DFT results

Within DFT-PBEsol, monoclinic Mg2Zn2S2SeTe (space group Pm) is found to have a bulk modulus B0 of 56 GPa.
Within DFT-HSE06, orthorhombic Ti2NbN3 (space group Immm) is found to have a bulk modulus B0 of 324 GPa.
Within MACE-MPA-0 (machine-learned potential), Ag2TiInO4 (space group C2/m) (remark: not the ground state) is found to have a bulk modulus B0 of 101 GPa.
rhombohedral NiCoS2 (space group R-3m) was studied in DFT-PBEsol, where its bulk modulus B0 equals 118 GPa.
TiNb2B6 (space group R-3m) was studied in PET-OMAD-S (machine-learned potential), where its bulk modulus B0 equals 237 GPa.
tetragonal MgNiP (space group P4/nmm) was studied in PET-OMat-S (machine-learned potential), where its bulk modulus B0 equals 106 GPa.
orthorhombic Mg4SnS5 (space group Immm) was studied in DFT-PBEsol, where its bulk modulus B0 equals 73 GPa.
Within SevenNet-0 (machine-learned potential), Zr4CuGaC2 (space group P-6m2) is found to have a bulk modulus B0 of 125 GPa.
TiRu2IrAl2 (space group Cmmm) was studied in optPBE-vdW, where its bulk modulus B0 equals 213 GPa.
Within HSE12s, trigonal TaGeAs (space group P3212) is found to have a bulk modulus B0 of 164 GPa.
cubic Y2CuGa (space group Fm-3m) was studied in PET-OMAD-S (machine-learned potential), where its bulk modulus B0 equals 66 GPa.
cubic TiAgNiAl (space group F-43m) was studied in BEEF-vdW, where its bulk modulus B0 equals 132 GPa.